Q: What does MACE-MPA-0 (machine-learned potential) give for AlInSc2O6 in No. 146 (biaxially strained by -1% in the (0001) plane)?
A: The elastic strain energy is 2.676 meV per atom and the average in-plane stress (tensile positive) is -3.775 GPa.

Task: estimate the PBEsol result for a sheet of Ge2SSe (+2.4% biaxial strain in its plane).
Answer: elastic strain energy 8.214 meV per atom and mean normal membrane stress (tension positive) 1.384 N/m

Task: estimate the PBE+D3(BJ) result for Ga8Te3Se3S2 in No. 8 (ε_[010] = +4.5%, uniaxial).
Answer: elastic strain energy 11.10 meV per atom and uniaxial tensile stress (negative in compression) 2.986 GPa

Q: What does PBEsol give for SnHfSr2O6 in No. 87 (biaxially strained by -1.5% in the (001) plane)?
A: The elastic strain energy is 6.048 meV per atom and the average in-plane stress (tensile positive) is -4.657 GPa.

Q: What does PBEsol give for In4GaP2As3 in Imm2 (+3% biaxial strain in the (100) plane)?
A: The elastic strain energy is 17.37 meV per atom and the average in-plane stress (tensile positive) is 3.402 GPa.

Task: estimate the PET-OMat-S (machine-learned potential) result for GeSiS2Se2 in No. 5 (ε_[001] = -0.5%, uniaxial) (remark: doubtful: it relaxed to a cell whose proportions differ from the given one's by over 8%).
Answer: elastic strain energy 0.069 meV per atom and uniaxial tensile stress (negative in compression) -0.144 GPa

Task: estimate the PBE+D3(BJ) result for MoWS2Se2 in No. 8 (+1.6% axial strain along [010] at fixed cross-section).
Answer: elastic strain energy 2.925 meV per atom and uniaxial tensile stress (negative in compression) 3.253 GPa

Q: What does PET-MAD-S 1.6 (machine-learned potential) give for ordered HgS0.5Se0.5 in No. 156 (biaxially strained by -3.6% in the (0001) plane)?
A: The elastic strain energy is 17.77 meV per atom and the average in-plane stress (tensile positive) is -2.857 GPa.

Task: estimate the EAM (force field) result for ordered W0.4Mo0.6 in No. 12 (ε_[100] = +1.5%, uniaxial).
Answer: elastic strain energy 4.028 meV per atom and uniaxial tensile stress (negative in compression) 5.420 GPa

Q: What does PET-OMat-S (machine-learned potential) give for AlScYN3 in No. 44 (+3.6% axial strain along [001] at fixed cross-section)?
A: The elastic strain energy is 17.43 meV per atom and the uniaxial tensile stress (negative in compression) is 12.59 GPa.

Task: estimate the PET-OMat-S (machine-learned potential) result for Ti2TaPd3Ge3 in Amm2 (+3% biaxial strain in the (100) plane).
Answer: elastic strain energy 11.44 meV per atom and average in-plane stress (tensile positive) 3.273 GPa

Q: What does r2SCAN give for WZrO5 in No. 6 (biaxially strained by -1% in the (001) plane) (remark: doubtful)?
A: The elastic strain energy is 3.018 meV per atom.